Computed values

| formula | symmetry | functional | remark | relative energy E_rel (reference: Pmmm ordering) [meV/atom] |
|---|---|---|---|---|
| GeHf3O8 | #38 | revPBE | doubtful: it includes the strain energy of another functional's geometry | -5.883 |
| Ti2CdSi | #123 | PET-OMAD-S (machine-learned potential) | - | 26.36 |
| IrNi2Cu | #123 | DFT-PBE | doubtful | 68.41 |
| IrRh | #123 | PET-OMat-S (machine-learned potential) | - | -4.271 |
| Mg3CdF8 | #10 | SevenNet-l3i5 (machine-learned potential) | - | -11.86 |
| Ti2CN | Pmm2 | MACE-MPA-0 (machine-learned potential) | - | -10.72 |
| SnGeSi2O8 | #38 | DFT (LDA) | doubtful: it includes the strain energy of another functional's geometry | -7.425 |
| Sc3GaN4 | #15 | PET-OMat-S (machine-learned potential) | - | -2.112 |